DFT results

Calculations on a hydrogen interstitial in Y2PdGa (Imma) with r2SCAN meta-GGA yield a single-atom hydrogen binding energy in the host of 0.66 eV, a relaxation volume of one H interstitial of 0.2 Å³ and a difference in total cell magnetic moment (with minus without one interstitial H atom) of 0.00 Bohr magnetons.
With r2SCAN meta-GGA, we obtain for a hydrogen interstitial in CrB (chromium monoboride) (Pnma) (remark: in a cell of 32 atoms) a single-atom hydrogen binding energy in the host of -0.92 eV and a relaxation volume of one H interstitial of 2.8 Å³.
With r2SCAN meta-GGA, we obtain for a hydrogen interstitial in Sc7Hf12TiMo4N24 (C2) a single-atom hydrogen binding energy in the host of -1.71 eV, a relaxation volume of one H interstitial of 4.3 Å³ and a difference in total cell magnetic moment (with minus without one interstitial H atom) of 0.73 Bohr magnetons.
With r2SCAN meta-GGA, we obtain for interstitial H in Au4Cd2In (I4/mmm) a single-atom hydrogen binding energy in the host of -0.65 eV, a relaxation volume of one H interstitial of 10.3 Å³ and a difference in total cell magnetic moment (with minus without one interstitial H atom) of 0.00 Bohr magnetons.
With r2SCAN meta-GGA, we obtain for a hydrogen interstitial in Zr5BSb3 (P6_3/mcm) a single-atom hydrogen binding energy in the host of -0.34 eV, a relaxation volume of one H interstitial of 2.6 Å³ and a difference in total cell magnetic moment (with minus without one interstitial H atom) of 0.00 Bohr magnetons.
Calculations on interstitial H in Y5Ni2 (C2/c) with r2SCAN meta-GGA yield a single-atom hydrogen binding energy in the host of 0.95 eV, a relaxation volume of one H interstitial of 3.4 Å³ and a difference in total cell magnetic moment (with minus without one interstitial H atom) of 0.00 Bohr magnetons.
With r2SCAN meta-GGA, we obtain for a hydrogen interstitial in Zr3N2 (Fddd) a single-atom hydrogen binding energy in the host of 0.59 eV, a relaxation volume of one H interstitial of -0.6 Å³ and a difference in total cell magnetic moment (with minus without one interstitial H atom) of 0.00 Bohr magnetons.
Calculations on a hydrogen interstitial in D019 yttrium trialuminide with r2SCAN meta-GGA yield a single-atom hydrogen binding energy in the host of -0.19 eV, a relaxation volume of one H interstitial of 1.7 Å³ and a difference in total cell magnetic moment (with minus without one interstitial H atom) of 0.00 Bohr magnetons.
Calculations on a hydrogen interstitial in La2PdGa (Pmmn) with r2SCAN meta-GGA yield a single-atom hydrogen binding energy in the host of 0.90 eV, a relaxation volume of one H interstitial of 1.5 Å³ and a difference in total cell magnetic moment (with minus without one interstitial H atom) of 0.00 Bohr magnetons.
With r2SCAN meta-GGA, we obtain for interstitial H in SrLaScGeO6 (R3) a single-atom hydrogen binding energy in the host of -3.02 eV, a relaxation volume of one H interstitial of 14.8 Å³ and a difference in total cell magnetic moment (with minus without one interstitial H atom) of 1 Bohr magnetons.